Simulation summary

r2SCAN gives a neutral La monovacancy in FeB-type lanthanum monosilicide [No. 62] (Si-rich limit, 32-atom supercell) a formation energy E_f of 1.39 eV.